Computed values

According to DFT-r2SCAN, an O atom (bonded to 2 Ga and 2 Zn; to 2 Ga and 1 Zn without the defect; 3.65 Å from the defect) at interstitial H (charge -1; as a hydroxyl; nearest metals Zn at 2.4 Å, Zn at 2.4 Å, Zn at 2.5 Å, In at 2.7 Å and Ga at 2.8 Å) in InGaZnO₄ in the amorphous phase (remark: such values missed their lab check; a learned potential made the glass; metals trap two of the electrons, and in HSE06 such forms are almost never as stable as charge +1; includes a lasting rearrangement of the glass) has a quadrupole coupling C_Q of ¹⁷O of -2.79 MHz and a field-gradient asymmetry η of 0.85.